With r²SCAN+rVV10, we obtain for C22H8F8 in P-1 a shortest C–H bond length of 1.08 angstrom, a shortest C–F bond length of 1.33 angstrom and a closest C–C contact distance of 1.37 angstrom. Calculations on RbKMgCl4 in I4mm with r²SCAN+rVV10 yield a shortest Mg–Cl bond length of 2.46 angstrom, a shortest K–Cl bond length of 3.15 angstrom and a shortest Rb–Cl bond length of 3.16 angstrom. With r²SCAN, we obtain for Y3Ni7Ge4 in C2/m a shortest Ni–Ge bond length of 2.37 angstrom and a shortest Y–Ni bond length of 2.83 angstrom. Calculations on Sc2Mn2Co15 in R-3m with r²SCAN yield a closest Co–Co contact distance of 2.35 angstrom, a shortest Mn–Co bond length of 2.48 angstrom and a shortest Sc–Co bond length of 2.76 angstrom. Calculations on Fr4CuSi2O7 in P-1 with r²SCAN yield a shortest Si–O bond length of 1.60 angstrom, a shortest Cu–O bond length of 1.96 angstrom and a shortest Fr–O bond length of 3.05 angstrom. With r²SCAN, we obtain for Mg2PdSn2 in C2/m a shortest Pd–Sn bond length of 2.70 angstrom, a shortest Mg–Pd bond length of 2.81 angstrom and a shortest Mg–Sn bond length of 2.83 angstrom. With r²SCAN, we obtain for La7NiPt4 in Cm a shortest La–Ni bond length of 2.82 angstrom and a shortest La–Pt bond length of 2.93 angstrom. With r²SCAN, we obtain for YRuGa5 in P4/mmm a shortest Ru–Ga bond length of 2.52 angstrom, a closest Ga–Ga contact distance of 2.65 angstrom and a shortest Y–Ga bond length of 3.00 angstrom. Calculations on CaLa6In5 in Immm with r²SCAN yield a shortest La–In bond length of 3.33 angstrom and a shortest Ca–La bond length of 3.56 angstrom. Calculations on Rb2BaNp2O7 in I4/mmm with r²SCAN yield a shortest Np–O bond length of 1.95 angstrom, a shortest Rb–O bond length of 2.86 angstrom and a shortest Ba–O bond length of 2.94 angstrom. Calculations on Rb3KAu2As2 in Pm with r²SCAN+rVV10 yield a shortest Au–As bond length of 2.50 angstrom, a shortest K–As bond length of 3.42 angstrom, a shortest Rb–As bond length of 3.44 angstrom and a shortest Rb–K bond length of 3.49 angstrom. Calculations on Y2Ir3PtAl4 in P-4m2 with r²SCAN yield a shortest Ir–Al bond length of 2.46 angstrom, a shortest Pt–Al bond length of 2.46 angstrom and a shortest Y–Ir bond length of 3.18 angstrom.